First-principles data

Calculations on the Ti-Al-Cu compound TiAlCu3 [R3m] (ordered R3m structure with 50% unlike-atom pairs) with DFT (PBEsol) (remark: doubtful: a label or description may not fit the structure that was computed) yield an E − E(R3m order, 57% unlike pairs) of 4.516 meV per atom.